DFT results

| formula | symmetry | system | method | average nearest-neighbor distance around Ag (CN = 6) [angstrom] |
|---|---|---|---|---|
| AgAuAl2 | P-1 | 2 + 2 superlattice | r2SCAN | 2.705 |